Simulation summary

At the Boltzmann equation in PET-MAD, on a structure that the potential relaxed and DFT didn't level, trigonal LaAg$_2$TlO$_4$ (P$\bar{3}$m1) (temperature: 300, grain: 50) shows an average lattice thermal conductivity at room temperature from the Boltzmann transport equation with a machine-learned potential of 2.88 W/m·K, a κ$_L$ along the highest-κ$_L$ direction (BTE, MLIP, 300 K) of 3.24 W/m·K, a lowest principal lattice thermal conductivity (LTC) at room temperature from a phonon BTE calculation with a machine learning potential (MLP) of 2.70 W/m·K, a MLIP-based Boltzmann-transport lattice thermal conductivity anisotropy (highest/lowest direction) at room temperature of 1.20, a MLIP-BTE average κ$_{lat}$ at room temperature with no isotope scattering of 2.89 W/m·K and a MLIP-BTE average phonon linewidth normalized by frequency at room temperature of 3.95 %.
According to r2SCAN, orthorhombic PbZnP$_8$ (Cmcm) has a magnetic moment per atom of 0.00 Bohr magnetons per atom.
According to PBEsol, rhombohedral NiCo$_7$Fe$_8$ (R3m) has an average phonon-limited current spin polarization of 96 %, a largest phonon-limited transport spin polarisation along any direction of 96 %, an unsigned mean current spin polarisation with phonon scattering alone of 96 % and an intrinsic (phonon-limited) resistivity along the easy transport direction at room temperature of 3.03 μΩ-cm.
According to r2SCAN, the (110) surface of WRuOs (Cmcm) has a specific surface energy of 2.92 J m⁻².
At the PBEsol level, InWN2 (P-6m2) shows a magnetic moment per atom of 0.00 Bohr magnetons per atom.
According to HSE06, rhombohedral ordered W$_{0.25}$Mo$_{0.75}$Te$_2$ (R3m) has a calculated E$_g$ of 1.28 eV.
According to r²SCAN+rVV10, kesterite SnCdAg$_2$S$_4$ has a ΔH$_f$ of -0.44 eV/atom. When SnCdAg2S4 (phase not stated) is measured, the formation enthalpy is -383.3 kJ/mol, or -0.4966 eV/atom (298 K).
According to r2SCAN, the (110) surface of BaInNb2O6 (Fm-3m) has a work function of 3.18 eV.
At the r²SCAN+rVV10 level, monoclinic ZrPo$_3$ (P2$_1$/m) shows an elastic shear modulus of 16 GPa and a modulus of elasticity in tension of 43 GPa.
According to r2SCAN, wurtzite BeSe (P63mc) (temperature: 300) has a largest eigenvalue of κ$_{lat}$ (r2SCAN, phonon BTE, T = 300 K) of 81.60 W/m·K, a lattice contribution to the thermal conductivity at room temperature (directional average, single isotope per element, r2SCAN + BTE) of 188.76 W/m·K, a four-phonon scattering rate of heat-carrying phonons normalized to their total rate at room temperature (Boltzmann equation, r2SCAN functional) of 7.3 %, a Λ at κ$_{cum}$/κ$_L$ = 0.5 (r2SCAN phonon BTE, 300 K) of 115.8 nm, a lattice thermal conductivity along the a axis at room temperature from the Boltzmann transport equation with r2SCAN of 81.60 W/m·K and a κ$_{lat}$,b (300 K, BTE, r2SCAN) of 81.60 W/m·K.
At the r²SCAN, with HSE06's ε∞ level, NaGdTi2O6 (Cmc21) shows a wavenumber of the highest vibrational mode at the Brillouin zone center with TO–LO splitting of 895 1/cm.
At the r2SCAN level, the (10-11) surface of Li4Ga2Al (R-3m) shows a specific surface energy of 0.52 J m⁻².
According to r2SCAN, rhombohedral BeGeF$_6$ (R$\bar{3}$) has an elastic shear modulus of 61 GPa and a modulus of elasticity in tension of 138 GPa.
At the Boltzmann equation in r²SCAN+U, with Bi's mass set to 55 level, Bi3Ni2MnO3(PO4)3 (P-1) (temperature: 300, mass of: Bi, mass: 55.0) (remark: without scattering by spins) shows an average lattice thermal conductivity at room temperature (BTE, r2SCAN+U) with the atomic mass of one element changed of 3.62 W/m·K, a largest eigenvalue of the κ$_l$ tensor at room temperature (Peierls–Boltzmann equation, r2SCAN+U, mass of one species rescaled) of 4.13 W/m·K, a minimum over directions of the lattice thermal conductivity κ$_l$ at room temperature from r2SCAN+U Boltzmann transport with mass substitution on one element of 2.81 W/m·K, a lattice thermal conductivity anisotropy ratio κ$_{max}$/κ$_{min}$ at room temperature (BTE, r2SCAN+U, one element's mass changed) of 1.47, an average κ$_L$ without isotope scattering at room temperature (r2SCAN+U BTE, one element's mass changed) of 3.63 W/m·K and a κ$_{lat}$(300 K) along the a axis from the BTE with r2SCAN+U force constants and mass substitution on one element of 3.30 W/m·K.
According to r²SCAN, harmonic, LiCoBeSi (F-43m) has a minimum optical phonon frequency at q = 0 (r2SCAN, imaginary given as negative) of 286 1/cm, a highest Γ-point phonon frequency without LO-TO splitting (r2SCAN) of 580 1/cm, a lowest phonon frequency at cell-doubling wave vectors from r2SCAN (negative values denote imaginary modes) of 93 1/cm, a frequency of the most unstable phonon mode from r2SCAN (negative, or 0 if all modes are stable) of 0 1/cm, a max. phonon freq. (r2SCAN) of 592 1/cm and an avg. phonon freq. (DFT, r2SCAN) of 336 1/cm.
At the HSE06+D3 level, Al2TeS4 (I4/m) shows a ΔH$_f$ of -0.84 eV/atom.
According to r²SCAN+rVV10, orthorhombic AgPdMg$_2$GeSb (Pmm2) has a calculated E$_g$ of 0.00 eV.
According to HSEsol, K3(O2)I (P4/mmm) has a ΔH$_f$ of -1.26 eV/atom.
At the Boltzmann equation in the hybrid HSE06 level, rhombohedral Be$_4$ZnTe$_5$ (R3m) (temperature: 300) shows an orientationally averaged κ$_{ph}$ at room temperature from the BTE with HSE06 force constants of 26.83 W/m·K, a lattice thermal conductivity along the least conductive direction at room temperature (BTE, HSE06) of 15.43 W/m·K, a lattice thermal conductivity anisotropy ratio κ$_{max}$/κ$_{min}$ at room temperature (BTE, HSE06) of 2.11, an average phonon linewidth-to-frequency ratio at room temperature from the Boltzmann transport equation with HSE06 of 0.41 % and a coherence (tunnelling) conductivity normalised to total κ$_L$ at room temperature (HSE06 + BTE) of 0.39 %.
According to r²SCAN+rVV10, monoclinic InO$_4$N (P2/c) has a calculated minimum direct band gap of 2.82 eV.
According to r2SCAN, Hf2IrAl3 (Ama2) has a calculated density of 10.51 g/cc, a decomposition energy ΔE$_d$ (compound minus competing phases) of -28 meV/atom, a cohesive energy of the solid of 5.90 eV/atom and a total density of states (TDOS) at E$_F$ of 0.70 per eV per atom.
According to HSE06, tetragonal AlAsO$_4$ (I4$_1$md) has a magnetic moment per atom of 0.00 Bohr magnetons per atom.
According to r2SCAN, hexagonal Ti$_3$InN$_2$ (P6$_3$/mmc) has an elastic shear modulus of 119 GPa and a modulus of elasticity in tension of 292 GPa.
According to r²SCAN+rVV10, BaAcCoNiC4 (P41) has a calculated density of 7.41 g/cc and a cohesive energy of the solid of 5.98 eV/atom.